CuMnGaTe4 [P4122]
functional: r²SCAN+rVV10
electric field gradient Vzz at Cu: 0.50 ×10²¹ V/m²
ηQ(Cu): 0.35
magnitude of the Cu quadrupole coupling constant: 2.65 MHz
Cu NQR frequency ν_NQR (highest line): 1.35 MHz
electric field gradient Vzz at Mn: -0.27 ×10²¹ V/m²
ηQ(Mn): 0.02

RbAc2AgS4 [No. 63]
functional: r²SCAN+rVV10
electric field gradient Vzz at Rb: 1.21 ×10²¹ V/m²
ηQ(Rb): 0.04
magnitude of the Rb quadrupole coupling constant: 3.91 MHz
Rb NQR frequency ν_NQR (highest line): 1.95 MHz
electric field gradient Vzz at Ag: -2.54 ×10²¹ V/m²
ηQ(Ag): 0.70

Mg5CoO6 [C2/m]
functional: r²SCAN+U
electric field gradient Vzz at Co: 10.6 ×10²¹ V/m²
ηQ(Co): 0.07
magnitude of the Co quadrupole coupling constant: 108 MHz
Co NQR frequency ν_NQR (highest line): 23.1 MHz

TiPt6Zn [No. 123]
functional: r2SCAN
electric field gradient Vzz at Ti: -0.16 ×10²¹ V/m²
ηQ(Ti): 0.00
magnitude of the Ti quadrupole coupling constant: 0.958 MHz
Ti NQR frequency ν_NQR (highest line): 0.205 MHz
electric field gradient Vzz at Zn: 0.93 ×10²¹ V/m²
ηQ(Zn): 0.00